Calculated properties

amorphous MoO3, OH coverage 4.1 nm⁻² (native MoOx model), reaction O-[C6H11]* + MoO2Cl2 → O-MoOCl2(O[C6H11])* at a full inhibitor layer of 3-hexyne (bound by hexyne + H* → C6H11*; 2.7 per nm²), cell footprint 1.46 nm², gas pressure set to 10 Pa by transition-state theory on optB88-vdW//r2SCAN+rVV10 (remark: not checked against measurements; one patch of a glass that a learned potential made; the product can fall back, so it assumes a further step that takes 1 s; with estimated vibrations) -> log10 of the net rate per site in s⁻¹, ignoring competing reactions (250 °C) -6.7, log10 of the net rate per site in s⁻¹, ignoring competing reactions (400 °C) -7.7, log10 of the net rate per site in s⁻¹, ignoring competing reactions (550 °C) -8.8
the aqueous conversion of [CeCl2(H2O)7]⁺ (capped square antiprismatic, doublet) to [CeCl2(H2O)6]⁺ (square antiprismatic, doublet), balanced by liquid water by ωB97M-V/SMD//B3LYP-D4 with no outer waters (remark: not checked against measurements) -> standard Gibbs energy change at 25 °C 2.3 kJ/mol
clean RuAl(110) slab, C atom (bonded to O and Co, and to 2 Ru and Al of the surface; one of 2 alike) of intact adsorbed CoCp(CO)2, adsorbed at a surface density of 1.00 × 10¹⁴ per cm² by r2SCAN on r2SCAN+rVV10 geometries -> Bader charge of C (ground state) 0.32 e, Bader charge of C (with the core hole, counting its charge) -0.36 e, adsorbate's gain of Bader electrons with the core hole (which overstates the charge transfer) 1.06
gas-phase dissociation EtC≡CEt⁺ → CH3CH2CCCH2CH2⁺ (rearranged) + H, parent molecule: 3-hexyne by ωB97M-V//ωB97X-D3(BJ) (remark: not checked against measurements) -> dissociation energy at 0 K 1.81 eV
a free-standing (112) film of 8 cation layers cut from tetragonal (P42/nmc) HfO2, indexed on a 3.6 × 3.6 × 5.2 Å cell, with 3 NH3 taken up on each face per 36 Å² cell by r2SCAN on r2SCAN+rVV10 geometries (remark: not checked against measurements) -> energy of the crystal that it was cut from relative to the bulk monoclinic (P21/c) phase 147.5 meV per cation
amorphous Nb2O5, one He atom, at one cell's bottleneck, in a ring of 6 Nb and 6 O atoms, centred 1.99 Å from the nearest atom of the undisturbed glass, closest contact He to O 2.20 Å, at the transition state by r2SCAN+rVV10 (remark: a learned potential made the glass) -> Bader charge of He -0.03 e, largest displacement of an atom of the glass 0.23 Å, strain energy of the glass 0.12 eV
H2 adsorbed on the Ru (10-11) facet by detailed balance with unit sticking on RPBE//rev-vdW-DF2 (remark: the same calculation in rev-vdW-DF2 missed its lab check on binding energies; some starts fell apart, so it may be short-lived) -> log10 of the desorption rate constant in s⁻¹ (200 °C) 11.3, log10 of the desorption rate constant in s⁻¹ (300 °C) 11.8, log10 of the desorption rate constant in s⁻¹ (400 °C) 12.1
diamond cubic Si (Fd-3m), Ge on Si's site next to interstitial Fe, charge +1, spin 3/2, about Cs symmetry, nucleus: Si with 4 Si at 2.35 to 2.39 Å and 1 Fe at 2.78 Å, 2.78 Å from the atom with the most spin, mean of 2 alike by HSE06 (remark: the isotropic part lacks core polarization) -> principal ²⁹Si hyperfine value (smallest in size) -2.84 MHz, principal ²⁹Si hyperfine value (middle in size) -4.56 MHz, principal ²⁹Si hyperfine value (largest in size) -5.44 MHz
O-covered Mo(110) (0.50 ML, threefold sites, 2×1), F atom (bonded to Si; F-Si 1.61 Å) of intact adsorbed SiF4, adsorbed at a surface density of 0.89 × 10¹⁴ per cm² by RPBE ΔSCF on r2SCAN+rVV10 geometries (remark: its lab check passed, but had no case like this; partly dissociated, with a bond stretched by over 18%; at best metastable, as a reacted form is lower) -> core-level F 1s binding energy (from the Fermi level, calibrated to one measured line) 685.44 eV
single Ga atom on S-deficient freestanding monolayer 1T-ZrS2, one S atom removed from the top surface by RPBE on r2SCAN+rVV10 geometries (remark: not checked against measurements) -> barrier to pass through the sheet from where it lands (from above) 2.28 eV, barrier to pass through the sheet from where it lands (from below) 2.40 eV
hydrolytic Si–Ge cleavage facilitated by aqueous ethylenediamine in a Si(GeH3)(OH)2-GeH3 cluster representing SiGe, 3 extra explicit H2O, [etchant] = 1 M, associative pathway by r2SCAN-D4/SMD//B3LYP-D4 (remark: this method missed its lab check) -> Gibbs energy of the reactant complex relative to the separated reactants (25 °C) -11.0 kJ/mol, Gibbs energy of the first transition state relative to the separated reactants (Si-O forms and H transfer, 25 °C) 28.0 kJ/mol, Gibbs energy of the first intermediate relative to the separated reactants (adduct, 25 °C) 17.5 kJ/mol, Gibbs energy of the second intermediate relative to the separated reactants (with the bond broken and a new group on the center, 25 °C) -30.4 kJ/mol, Gibbs energy of the third transition state relative to the separated reactants (H transfer, 25 °C) -22.8 kJ/mol, Gibbs energy of the product complex relative to the separated reactants (25 °C) -100.6 kJ/mol
Cl at the Ir(111)/Ti(0001) coincidence interface, one impurity atom per 1.02 nm², near-coincidence match of 16:13 surface cells, in-plane rotation 13.9°, misfit accommodated by straining the titanium 2.7% and 2.7% by RPBE (remark: not checked against measurements; an idealized interface, with no sites tried inside the Ti; the interface's composition is only metastable; a lower structure may exist; a lower, rearranged form isn't counted) -> segregation energy from a substitutional site in bulk Ir (negative if bound) (most stable site) -1.90 eV
InGaZnO4 (P2/m), vacancy of Zn, Ga and Zn ordered in rows, charge +1, spin 1/2, about C1 symmetry, nucleus: Ga with 5 O at 1.86 to 2.07 Å, 2.88 Å from the atom with the most spin by r2SCAN on HSE06 geometries (remark: the state is in doubt) -> quadrupole coupling eQVzz/h of ⁶⁹Ga 29.1 MHz, net spin on the atom (in its Voronoi cell) -0.002 electrons
SiCl2I adsorbate on NbSi2(10-12), Si-terminated by RPBE//rev-vdW-DF2 (remark: the same calculation in rev-vdW-DF2 missed its lab check) -> formation energy (against HCl(g), SiH4(g), HI(g) and H2(g)) -2.23 eV
AlSb (F-43m), interstitial Si by G0W0@r2SCAN + r2SCAN+rVV10 relaxation energies (remark: a lower state may be missing; spin-orbit coupling matters here, and is left out; not converged with the cell's size; not checked against measurements) -> transition level above valence band (+2/+1) 0.86 eV, transition level above valence band (+1/0) 1.07 eV
coherently strained Zn film on bare TaC(100) by RPBE (remark: the same calculation in r2SCAN+rVV10 missed its lab check on wetting) -> energy per atom to add monolayer 1 from the unstrained bulk metal (negative if it wets) 0.36 eV, change in surface energy from the first monolayer, against the bulk metal 0.58 J/m², binding energy per atom of the first monolayer against free atoms (positive if bound) 0.38 eV
BN (F-43m, cubic), H_i center by r²SCAN -> unpaired electrons (charge +1) 0.0, unpaired electrons (charge 0) 1, unpaired electrons (charge -1) 0.0, local moment on the H atom (charge 0, in its PAW sphere) 0.06 μB
alpha-quartz SiO2, B_Si–C_O pair, lowest-energy structure taken separately for each charge by r²SCAN (remark: the supercell may bias an open shell's anisotropy; not checked against measurements) -> lowest principal value of the elastic dipole (positive if it expands the crystal) (charge -1, Fermi level at the valence band top) -3.0 eV, middle principal value of the elastic dipole (positive if it expands the crystal) (charge -1, Fermi level at the valence band top) -1.6 eV, highest principal value of the elastic dipole (positive if it expands the crystal) (charge -1, Fermi level at the valence band top) 3.2 eV
single gas-phase pair of neutral Ne and La atoms, lowest state found, head-on (180° c.m. scattering), c.m. energies by scalar-relativistic LDA (remark: not checked against measurements) -> distance of closest approach (at 1 eV) 2.071 Å, distance of closest approach (at 3 eV) 1.830 Å, distance of closest approach (at 10 eV) 1.544 Å, distance of closest approach (at 30 eV) 1.255 Å, distance of closest approach (at 100 eV) 0.964 Å, distance of closest approach (at 300 eV) 0.741 Å
bare Au(111), ordered monolayer of the carboxylic acid C13H26O2 (R-COOH → RCOO* + ½ H2, R = dodecyl), 4.58 molecules per nm², 1 per cell by rev-vdW-DF2 (remark: without the herringbone reconstruction) -> number of gauche bonds in the tails 0 per cell, mean number of bonds to the surface 2 per molecule, mean bond length from the molecule's O to the surface's Au 2.24 Å
a shorted capacitor of wurtzite Al0.67Sc0.33N (0001) between Pt(111) electrodes, 16 cation planes thick, ordered alloy with zigzag chains of the rarer cation, fcc Pt strained to fit the film, abrupt single-domain model by r2SCAN+rVV10 (remark: not checked against measurements) -> out-of-plane polarization in the film's middle as a share of the bulk's 101 %
Ca2Ag7 (Cmcm), r2SCAN structure, axes b < a < c by PBEsol -> mean Fermi velocity 7.07 ×10⁵ m/s
w-GaN:Er with Er at 4.17% of cation sites, zero pressure, single Ga46Er2N48 SQS realization, uniform (no nucleation or domain walls) switching through the layered hexagonal structure by PBEsol (remark: the same calculation in r2SCAN+rVV10 missed its lab check; real films switch at far lower fields) -> intrinsic coercive field from the path's steepest slope (forward) 37.3 MV/cm, intrinsic coercive field from the path's steepest slope (backward) 37.4 MV/cm
a free-standing (101) film of 6 cation layers cut from rutile (P42/mnm) SnO2, in-plane lattice relaxed, with areas as cut, bare by r2SCAN on r2SCAN+rVV10 geometries (remark: not checked against measurements) -> surface energy (mean of both faces) 1.70 J/m2, energy relative to the bulk rutile (P42/mnm) phase 482.0 meV per cation, magnitude of the difference between its faces' vacuum levels 0.00 eV
gas-phase dissociative ionization e⁻ + AlMe(vinyl) → AlMe⁺ + C2H3 + 2 e⁻ by r2SCAN-D4//ωB97X-D3(BJ) (remark: not checked against measurements) -> thermochemical threshold energy at 0 K 9.90 eV
gas-phase reaction [MgBr2]2 → 2 MgBr2 by a collision-limit estimate on ωB97M-V//PBE0-D3(BJ) (remark: not checked against measurements) -> log10 of an upper bound on the high-pressure rate constant in s⁻¹ (200 °C) -0.3, log10 of an upper bound on the high-pressure rate constant in s⁻¹ (300 °C) 2.7, log10 of an upper bound on the high-pressure rate constant in s⁻¹ (400 °C) 4.9
amorphous In-Ga-Zn-O (In:Ga:Zn = 2:1:2), hydroxyl's O at interstitial H (charge -1; with two electrons trapped on metals) by HSE06 ΔSCF on r2SCAN geometries (remark: a learned potential made the glass; without the cell's charged background, about 0.2 eV higher per unit of positive charge; most sites may ionize in a larger cell; some sites aren't minima in HSE06; most sites include a lasting rearrangement of the glass; most sites are probably less stable than at charge +1) -> core-level O 1s binding-energy shift (relative to its element's mean in the defect-free film, mean over 16 sites) 0.92 eV, core-level O 1s binding-energy shift (relative to its element's mean in the defect-free film, lowest of 16 sites) -0.11 eV, core-level O 1s binding-energy shift (relative to its element's mean in the defect-free film, highest of 16 sites) 1.71 eV, core-level O 1s binding-energy shift (relative to its element's mean in the defect-free film, mean over the 3 sites where it's bonded to 2 In and 1 Zn) 0.84 eV, core-level O 1s binding-energy shift (relative to its element's mean in the defect-free film, mean over the 3 sites where it's bonded to 1 In and 1 Zn) 0.30 eV, core-level O 1s binding-energy shift (relative to its element's mean in the defect-free film, mean over the 3 sites where it's bonded to 1 In and 2 Zn) 0.98 eV
Al (Fm-3m, cubic), fully relaxed (111)[1-10] shear deformation by r²SCAN -> stiffness of the softest long-wavelength acoustic wave (at 10.5% shear strain) 17.0 GPa, stiffness of the softest long-wavelength acoustic wave (at 14% shear strain) 9.4 GPa
w-Ga0.75Sc0.25N:Y with Y at 8.33% of cation sites, cell and ions relaxed to zero stress, single Ga32Sc12Y4N48 SQS cell by r²SCAN (remark: not checked against measurements) -> longitudinal sound speed along c at open circuit 6.94 km/s
Ir (Fm-3m, cubic), He_i diffusion, at the top of the highest barrier on the 3D diffusion pathway, 2 Ir neighboring He by r²SCAN -> vibrational energy ħω of He in the fixed host (lower of two modes across the path) 56 meV, vibrational energy ħω of He in the fixed host (higher of two modes across the path) 141 meV
near-interface O vacancy with added NH, for a-Al2O3 on a-InGaZnO4, within non-crystalline InGaZnO4, 0.2 Å from interface no. 1 by HSE06 (remark: one site in one model; a lower structure may be missing; includes a wider rearrangement of the stack; not checked against measurements) -> binding energy (positive if bound) relative to a free NH radical (charge +2 before and after) 2.23 eV
P21/c-phase HfO2 with 6.25% of cation sites Y, 3.12% of cation sites Si and 1.56% of O sites vacant to compensate charge, cell and ions relaxed to zero stress, single Hf29Y2SiO63 SQS cell by LDA (remark: not checked against measurements) -> energy relative to the polar Pca21 phase -35.0 meV per formula unit